Within r2SCAN, Ag6Cd3Sb4Se9S3 in R3, No. 146 is found to have a heat of formation of -0.34 eV atom⁻¹.

the K-Zn-Al compound KZn12Al in Fm-3c, No. 226 was studied in r2SCAN, where its heat of formation equals -0.08 eV atom⁻¹.